Simulation summary

Q: What does rev-vdW-DF2//r²SCAN+rVV10 give for the reaction Cu(CNCH3)* + CNCH3(g) → Cu(CNCH3)2* at a top Cu atom (originally bonded to 4 Cl) on (001) CuCl2 surface (1.67 nm² cell) (remark: not checked against measurements; a lower magnetic state may exist; a state may be metastable; a structure isn't fully relaxed; another spin state is close in energy; includes a change of distant moments; its electronic state is in doubt)?
A: The reaction energy of ligand uptake is -0.28 eV.

Q: What does RPBE//r²SCAN+rVV10 give for the reaction SnH3* + F* + H2(g) → SnH4* + HF(g) at a top Sn atom (originally bonded to 5 O and 1 F) on fluorinated rutile SnO2(110), with 9.3 F per nm² (1.29 nm² cell) (remark: not checked against measurements; a state may be metastable; sensitive to the slab's thickness; the last uptake includes an O atom's return to its site)?
A: The reaction energy of ligand uptake is 0.50 eV.

Task: estimate the ωB97M-V//r²SCAN+rVV10 result for the reaction Hf* + F* + Zn(C2H5)2(g) → Hf(C2H5)* + ZnF(C2H5)(g) at a top Hf atom (originally bonded to 6 F) on amorphous HfOF2 model (1.39 nm² cell) (remark: not checked against measurements; a state may be metastable; one site of one small amorphous model).
Answer: reaction energy of ligand uptake 1.08 eV

Q: What does HSE06-D3(BJ)//r²SCAN+rVV10 give for the reaction Ni(C2H5)* + F* + C2H6(g) → Ni(C2H5)2* + HF(g) at a top Ni atom (originally bonded to 5 F) on (110) NiF2 surface (1.20 nm² cell) (remark: not checked against measurements; electrons also move or pair)?
A: The reaction energy of ligand uptake is 2.84 eV.

Task: estimate the ωB97M-V//r²SCAN+rVV10 result for the reaction Al(OCH3)2* + CH3OH(g) → Al(OCH3)3* + H* (on O) at a top Al atom (originally bonded to 3 O) on bare (0001) surface of α-Al2O3 (1.37 nm² cell) (remark: not checked against measurements).
Answer: reaction energy of ligand uptake -3.36 eV

Q: What does r²SCAN+rVV10 give for the reaction SnI3* + F* + HI(g) → SnI4* + HF(g) at a top Sn atom (originally bonded to 6 F) on (001) SnF4 surface (1.65 nm² cell) (remark: not checked against measurements; a state may be metastable)?
A: The reaction energy of ligand uptake is -0.06 eV.

Q: What does HSE06-D3(BJ)//r²SCAN+rVV10 give for the reaction Hf(C2H5)* + F* + C2H6(g) → Hf(C2H5)2* + HF(g) at a top Hf atom (originally bonded to 6 F; already out on the surface, 6.3 Å from its lattice site) on F-covered monoclinic HfO2(-111), 18.3 F atoms/nm² (in a rebuilt form of the surface, 1.31 nm² cell) (remark: not checked against measurements; the surface has many rebuilt forms, and lower ones may exist; the surface is metastable, as it has a lower form)?
A: The reaction energy of ligand uptake is 2.35 eV.

Task: estimate the rev-vdW-DF2//r²SCAN+rVV10 result for the reaction Sr* + F* + HNMe2(g) → Sr(NMe2)* + HF(g) at a top Sr atom (originally bonded to 7 F) on (111) SrF2 surface (1.29 nm² cell) (remark: not checked against measurements).
Answer: reaction energy of ligand uptake 2.21 eV